Compound & Space group & System & Method & Result \\
\hline
Sr2P2O7 & C2/m & - & AM05 & ΔEf -2.84 eV per atom \\
(100)-oriented CaTl2Br4 surface & C2/m & thickness t = 6.1 Å & r²SCAN & electron affinity χ 2.70 eV \\